Al2O3 on Al0.25Ga0.75N(0001), O atom (bonded to 3 Al at 1.73 to 1.89 Å; 2.7 Å from the defect's centre; 5.2 Å into the amorphous Al2O3 from the interface at the Ga face (0001) of Al0.25Ga0.75N) at an O vacancy (charge +2; 3.2 Å into the amorphous Al2O3 from the interface at the N face (000-1) of Al0.25Ga0.75N) in a stack by PBEsol ΔSCF on HSE06 geometries (remark: atoms' shifts narrowly missed their lab check; one small model of the interface; the glass has partly ordered; includes a wider rearrangement of the stack; atoms move off their sites) → defect-induced shift in the O 1s binding energy of the same atom 1.28 eV, O 1s core-level shift in the initial-state approximation, with respect to the same atom in the absence of the defect 1.32 eV, final-state contribution to the O 1s core-level shift relative to the same atom without the defect -0.04 eV
amorphous InGaZnO4, O atom (neighbours Zn at 1.94 Å (which has 4 O), In at 2.07 Å (6 O), In at 2.18 Å (6 O), In at 2.34 Å (6 O); 3.59 Å from the defect) at an O vacancy (charge +2; the missing O was bonded to 2 Ga and 1 Zn; nearest metals Zn at 1.9 Å, Ga at 2.1 Å, Ga at 2.7 Å, In at 3.6 Å and Ga at 3.8 Å) by r²SCAN ΔSCF (remark: not checked against measurements; a learned potential made the glass; includes a lasting rearrangement of the glass; without the cell's charged background, about 0.2 eV higher per unit of positive charge) → O 1s core-level shift (CLS) from the mean O binding energy in the pristine film -0.61 eV
amorphous indium-gallium oxide (1:5 In:Ga), O atom (neighbours Ga at 1.89 Å (which has 4 O), Ga at 1.89 Å (4 O), Ga at 1.91 Å (5 O)), defect-free quenched configuration #1 by LAK ΔSCF on r²SCAN geometries (remark: not checked against measurements; a learned potential made the glass) → O 1s core-level shift (CLS) from the mean O binding energy in the pristine film 0.24 eV
monoclinic hafnium(IV) oxide, defect pair of substitutional tin on the hafnium site and substitutional silicon on the hafnium site, charge -2, atom: O with 1 Si at 1.66 Å, 1 Hf at 2.10 Å and 1 Sn at 2.42 Å, 1.7 Å from the defect by HSE06 ΔSCF on r²SCAN geometries (remark: such values missed their lab check) → O 1s XPS chemical shift vs. the equivalent site in the defect-free crystal -0.06 eV, O 1s core-level shift with respect to the site-averaged pristine bulk value -0.32 eV
TiN(001)/m-ZrO₂(010)/TiN(001) stack with 5.5 extra O atoms per nm², O atom (bonded to 2 Ti at 1.99 to 2.14 Å and 2 Zr at 2.17 to 2.23 Å; 1.8 Å into the monoclinic ZrO2(010) from the electrode's outer plane) in a stack by PBEsol ΔSCF on r²SCAN geometries (remark: atoms' shifts narrowly missed their lab check; one small model of the interface; the shift's zero is unsure by a few tenths of an eV) → O 1s core-electron binding energy shift (ΔCEBE), zeroed at the mean 3 to 5.5 Å from the metal in the monoclinic ZrO₂(010) layer -0.23 eV, initial-state contribution to the O 1s core-level shift relative to the mean line position 3 to 5.5 Å from the metal in monoclinic ZrO₂(010) 0.24 eV, final-state component of ΔEB(O 1s) relative to the average over sites 3–5.5 Å from the metal in monoclinic ZrO₂(010) -0.47 eV
amorphous In-Ga-Zn oxide (In:Ga:Zn = 1:1:4), O atom (neighbours Zn at 1.89 Å (which has 3 O), Zn at 2.05 Å (5 O), Zn at 2.06 Å (4 O), Zn at 2.15 Å (4 O); 2.86 Å from the defect) at an O vacancy (charge 0; the missing O was bonded to 4 Zn; nearest metals Zn at 1.7 Å, Zn at 1.8 Å, Zn at 2.0 Å, Zn at 2.1 Å and Zn at 2.8 Å) by r²SCAN ΔSCF (remark: not checked against measurements; a learned potential made the glass) → O 1s core-level shift (CLS) from the mean O binding energy in the pristine film 0.14 eV
SiO₂-covered Si(001), O atom (bonded to 2 Si at 1.60 to 1.65 Å with an angle of 129°; 3.4 Å from the defect's centre; 1.4 Å into the amorphous SiO2 from the interface) at a Si dangling bond (backed by three Si, a model of the Pb1 centre) (charge -1; 0.4 Å into the Si from the interface) in a stack by HSE06 ΔSCF (remark: atoms' shifts narrowly missed their lab check; one small model of the interface) → O 1s binding energy shift relative to the average inside the defect-free amorphous SiO₂ -1.54 eV
α-cristobalite SiO2(101) with 4.9 single silanols per nm², O atom (bonded to C and Al; accepting 2 H bonds from O) of intact adsorbed AlMe2(OiPr), coverage 0.61 per nm² by PBEsol ΔSCF on r²SCAN+rVV10 geometries (remark: not checked against measurements) → ΔEB(O 1s) relative to gas-phase Al(CH3)2(OiPr) (O bonded to C and Al) 0.06 eV
a-InGaZnO (In:Ga:Zn = 1:1:2), O atom (of a hydroxyl; neighbours Zn at 2.03 Å (which has 4 O), Zn at 2.11 Å (5 O), In at 2.18 Å (6 O); H at 0.983 Å; 0.98 Å from the defect) at interstitial H (charge +1; as a hydroxyl; nearest metals In at 2.5 Å, Zn at 2.5 Å, Zn at 2.5 Å, Ga at 2.9 Å and In at 3.2 Å) by LAK ΔSCF on r²SCAN geometries (remark: a learned potential made the glass; without the cell's charged background, about 0.2 eV higher per unit of positive charge) → O 1s core-level shift (CLS) from the mean O binding energy in the pristine film 2.00 eV
clean (0001) face of Al₂O₃ in the alpha phase, O atom (bonded to Mo, and to Al of the surface) of intact adsorbed MoOCl4, surface concentration Γ = 0.73 nm⁻² by r²SCAN ΔSCF on r²SCAN+rVV10 geometries (remark: not checked against measurements; partly dissociated, with a bond stretched by over 18%; a bond of the surface opens; less sure, as electrons probably drifted into a level that the hole pulls down) → chemical shift ΔEb of the oxygen 1s binding energy relative to oxygen bonded to molybdenum in MoOCl₄ vapour -1.75 eV, final-state term of ΔBE(O 1s) vs. gas-phase MoOCl₄ (reference O bonded to Mo) -1.24 eV
amorphous HfO₂ MIM capacitor with Pt(111) electrodes, O atom (bonded to 3 Hf at 2.08 to 2.53 Å and 1 Pt at 2.12 Å; 2.2 Å into the amorphous HfO2 from the electrode's outer plane) in a stack by LAK ΔSCF on r²SCAN geometries (remark: atoms' shifts narrowly missed their lab check; one small model of the interface; the stack has a lower, rebuilt form; the shift's zero is unsure by a few tenths of an eV) → O 1s CLS vs. mean BE in a-HfO₂ at 3–5.5 Å from the metal -0.30 eV
amorphous Al₂O₃ film on amorphous InGa₃Zn₂O₈, O atom (bonded to 1 H at 0.98 Å, 1 Ga at 1.99 Å, 1 Zn at 2.17 Å and 1 In at 2.44 Å; bonded to the added H; 4.0 Å into the amorphous InGa3Zn2O8 from the interface) at Hf on Ga's site with added H (charge +2; 2.5 Å into the amorphous InGa3Zn2O8 from the interface) in a stack by HSE06 ΔSCF (remark: atoms' shifts narrowly missed their lab check; one small model of the interface; includes a wider rearrangement of the stack) → O 1s binding energy shift relative to the average inside the defect-free amorphous InGa₃Zn₂O₈ 1.82 eV
monoclinic zirconium(IV) oxide [P2₁/c], carbon interstitial, charge +2, atom: O with 1 C at 1.31 Å and 3 Zr at 2.27 to 2.50 Å, 1.3 Å from the defect by HSE06 ΔSCF on r²SCAN geometries (remark: such values missed their lab check) → O 1s XPS chemical shift vs. the equivalent site in the defect-free crystal 3.58 eV, O 1s core-level shift with respect to the site-averaged pristine bulk value 3.33 eV
amorphous In-Ga-Zn oxide (In:Ga:Zn = 4:2:3), O atom (neighbours Ga at 1.81 Å (which has 4 O), Ga at 1.87 Å (4 O), Ga at 1.91 Å (4 O); 2.42 Å from the defect) at an O vacancy (charge +2; the missing O was bonded to 2 In and 2 Ga; nearest metals Ga at 2.3 Å, In at 2.3 Å, Ga at 2.6 Å, In at 2.6 Å and In at 3.4 Å) by HSE06 ΔSCF on r²SCAN geometries (remark: not checked against measurements; a learned potential made the glass; without the cell's charged background, about 0.2 eV higher per unit of positive charge) → O 1s core-level shift (CLS) from the mean O binding energy in the pristine film 1.54 eV
bixbyite In2O3 [Ia-3], P on O's site, charge +1, atom: O with 1 P at 1.70 Å and 2 In at 2.21 to 2.23 Å, 1.7 Å from the defect by PBEsol ΔSCF on r²SCAN geometries (remark: such values missed their lab check) → O 1s core-electron binding energy shift (ΔCEBE) relative to the pristine lattice 1.42 eV
monoclinic HfO2(001) on amorphous SiO2, O atom (bonded to 2 Hf at 1.92 to 1.94 Å with an angle of 154°; 0.6 Å into the monoclinic HfO2 from the interface) in a stack by PBEsol ΔSCF on HSE06 geometries (remark: atoms' shifts narrowly missed their lab check; one small model of the interface) → O 1s core-electron binding energy (CEBE) minus its mean inside the monoclinic HfO₂ -0.62 eV, initial-state part of the O 1s shift (relative to the mean line inside the monoclinic HfO2) -0.71 eV, final-state (screening) part of the O 1s shift (relative to the mean line inside the monoclinic HfO2) 0.09 eV
(110) surface of molybdenum with a 2×1 superstructure of oxygen in threefold hollows at half-monolayer coverage, O atom (in CHO2; bonded to C, and to Mo of the surface; accepting an H bond from O) of reacted HCOOH (split into CHO2 (on Mo) and H (on O)), surface concentration Γ = 0.89 nm⁻² by r²SCAN ΔSCF on r²SCAN+rVV10 geometries (remark: not checked against measurements; other products may be lower) → chemical shift of the oxygen 1s binding energy relative to oxygen bonded to carbon in HCOOH vapour, corrected by adding the work function of the adsorbate-free surface -1.63 eV, initial-state contribution to the O 1s core-level shift relative to O bonded to C in gas-phase HCOOH, with the work function of the adsorbate-free surface added 1.97 eV, O 1s BE shift due to final-state effects, referenced to O bound to C in HCOOH vapor (WF of the adsorbate-free surface added to the BE) -3.60 eV
La-doped HfO₂/SiO₂ bilayer on the Si(001) substrate, O atom (bonded to 2 Si at 1.65 to 1.66 Å with an angle of 140°; 1.7 Å from the defect's centre; at the Si/SiO2 interface at the channel's lower face) at a Si dangling bond (backed by two Si and one O) (charge 0; spin moment 1 μB; 0.4 Å into the Si from the Si/SiO2 interface at the channel's lower face) in a stack by PBEsol ΔSCF on HSE06 geometries (remark: atoms' shifts narrowly missed their lab check; one small model of the interface; the mean of any spin-split line) → O 1s binding energy shift with respect to the average peak position within the amorphous SiO₂ on top of the channel without the defect -1.27 eV
amorphous indium-gallium oxide (1:1 In:Ga), O atom (of a hydroxyl; neighbours Ga at 2.04 Å (which has 5 O), In at 2.09 Å (6 O); H at 0.982 Å; 0.98 Å from the defect) at interstitial H (charge +1; as a hydroxyl; nearest metals In at 2.7 Å, Ga at 2.7 Å, In at 2.7 Å, Ga at 2.8 Å and In at 2.9 Å) by HSE06 ΔSCF on r²SCAN geometries (remark: a learned potential made the glass; includes a lasting rearrangement of the glass; without the cell's charged background, about 0.2 eV higher per unit of positive charge) → O 1s core-level shift (CLS) from the mean O binding energy in the pristine film 0.50 eV
hydroxyl-terminated wurtzite ZnO(0001) with bridging OH at a surface density of 5.6 nm⁻², O atom (bonded to H and C, and to Zn of the surface; accepting an H bond from O, donating an H bond to O) of intact adsorbed EtOH, surface concentration Γ = 0.92 nm⁻² by HSE06 ΔSCF on r²SCAN+rVV10 geometries (remark: not checked against measurements; the slab has an unscreened polarization field; at best metastable, as a reacted form is lower; a bond of the surface opens) → core-level O 1s binding-energy shift (relative to O bonded to H and C in gaseous EtOH) -3.26 eV
amorphous indium-zinc oxide (1:1 In:Zn), O atom (neighbours Zn at 1.97 Å (which has 4 O), In at 2.10 Å (5 O), In at 2.14 Å (5 O), In at 2.62 Å (5 O); 2.54 Å from the defect) at an O vacancy holding two H (charge 0; as two H on metals; the missing O was bonded to 3 In and 1 Zn; nearest metals Zn at 1.9 Å, In at 2.1 Å, In at 2.2 Å, In at 2.7 Å and Zn at 3.2 Å) by r²SCAN ΔSCF (remark: not checked against measurements; a learned potential made the glass) → O 1s core-level shift (CLS) from the mean O binding energy in the pristine film -0.17 eV
2×1-reconstructed Si(100) slab with both atoms of every dimer singly Cl-terminated, O atom (in C3H6O; bonded to C, and to Si of the surface) of reacted acetone (inserted into a surface Si-Si bond), surface concentration Γ = 0.85 nm⁻² by r²SCAN ΔSCF on r²SCAN+rVV10 geometries (remark: not checked against measurements; other products may be lower) → core-level O 1s binding-energy shift (relative to O bonded to C in gaseous acetone) -0.67 eV, initial-state part of the O 1s shift (relative to O bonded to C in gaseous acetone) 1.96 eV, final-state (screening) part of the O 1s shift (relative to O bonded to C in gaseous acetone) -2.63 eV
bare Ir(111), O atom (bonded to C, and to 2 Ir of the surface) of intact adsorbed HCHO, coverage 0.98 per nm² by r²SCAN ΔSCF on r²SCAN+rVV10 geometries (remark: not checked against measurements; at best metastable, as a reacted form is lower) → chemical shift of the oxygen 1s binding energy relative to oxygen bonded to carbon in HCHO vapour, corrected by adding the work function of the adsorbate-free surface -3.38 eV, initial-state contribution to the O 1s core-level shift relative to O bonded to C in gas-phase HCHO, with the work function of the adsorbate-free surface added 1.87 eV, O 1s BE shift due to final-state effects, referenced to O bound to C in HCHO vapor (WF of the adsorbate-free surface added to the BE) -5.25 eV
tetragonal rutile tin(IV) oxide, hydrogen interstitial, charge +1, atom: O with 1 H at 0.99 Å and 3 Sn at 2.19 to 2.21 Å, 1.0 Å from the defect by r²SCAN ΔSCF (remark: such values missed their lab check) → O 1s core-electron binding energy shift (ΔCEBE) relative to the pristine lattice 2.59 eV, initial-state contribution to the O 1s core-level shift relative to the perfect crystal 2.15 eV, final-state term of the O 1s CLS (referenced to the defect-free bulk) 0.44 eV